LDA run on IrSnSe (100) (P2₁/c), 11.8-Å-thick slab (remark: doubtful: it includes the strain energy of another functional's geometry) finished: surface energy = 1.4 J/m²
HISS+SOC run on AuBi₂F₁₂ (P-1), isolated sheet, 1-layer-thick film finished: work function = 10.5 eV
HSE06 run on Ta₅Nb₆Pd (001) (Immm), 6.9-Å-thick slab finished: density of states within about 0.2 eV of the Fermi level = 1.133 states/eV per atom
r2SCAN run on ScIr₂NiB (P4/mmm), neutral Ni-on-Sc antisite (Ni_Sc), 30-atom supercell (remark: doubtful) finished: density of states within about 0.4 eV of the Fermi level = 0.465 states/eV per atom, spin polarisation near the Fermi level = -16.54 %
PET-OMat-S (machine-learned potential) run on Na₂CrO₄ (100) (I-42m), 11.0-Å-thick slab finished: surface energy = 0.3 J/m²
r2SCAN+D3(BJ) run on NaIBr₂ (P6₃/mmc) finished: mean electron mass = 0.41 electron masses
PBEsol run on Ba₂Ir₂AlIn₇ (P2/m) finished: longitudinal speed of sound in a polycrystal = 3.526 km/s, transverse speed of sound in a polycrystal = 2.002 km/s, elastic Debye temperature = 229.4 K
LDA run on CdI₂, neutral Cd monovacancy (V_Cd) in a sheet, 36-atom supercell (remark: doubtful: the moment doesn't fit the electron count, so bands are partly filled on this k-mesh) finished: net spin moment of the cell = 1.531 μB, largest spin moment on one atom = 0.167 μB
r2SCAN run on MgHg₂Zn₂Te₅ (100) (I-4m2), 4.5-Å-thick slab finished: surface energy = 0.2 J/m²
r2SCAN run on CsIF₆ (R-3) finished: computed band gap = 4.4 eV
r2SCAN run on Sn2Si3 (Cm), neutral Sn vacancy (site 1 of 4), 30-atom cell, Si-rich (remark: doubtful: a label or description may not fit the structure that was computed) finished: defect formation energy = 1.5 eV
r2SCAN run on MnNi₆Cd (P4/mmm) finished: density of states within about 0.4 eV of the Fermi level = 0.776 states/eV per atom, spin polarisation near the Fermi level = -48.30 %, largest spin moment on one atom = 3.602 μB
r2SCAN run on CaZnAl (C2/m) finished: lattice constant a = 9.597 Å, lattice constant b = 5.564 Å, lattice constant c = 5.589 Å
optPBE-vdW run on K₄NiO₄ (C2/m) (remark: doubtful: it includes the strain energy of another functional's geometry) finished: energy of formation = -1.3 eV per atom
r2SCAN run on LiSn₇Se₈ (I4/mmm), distant pair finished: shortest distance between the two Li atoms = 5.895 Å
HSE06 run on K4AuCuAs2 (C2/m), Mg substituting for Au, 1 in 4 finished: computed widest gap near the Fermi level = 1.407 eV, computed gap between filled and empty levels = 0.000 eV